r2SCAN + harmonic transition-state theory gives a Ge dangling bond with mixed back-bonding (two Si, one Ge) near SiO₂-covered relaxed Si₀.₂₅Ge₀.₇₅(001) (1.4 Å into the Si0.25Ge0.75 from interface 1, total charge +1, reaction: Ge-H + H in a bond of the channel → bare Ge + H2) (remark: one path at one site in one model; only H's modes are counted; no tunnelling; the same calculation in HSE06 missed its lab check) a kinetic isotope effect on the reverse rate, hydrogen over deuterium (at 125 °C) of 3.1 and a kinetic isotope effect on the reverse rate, hydrogen over deuterium (at 400 °C) of 2.4.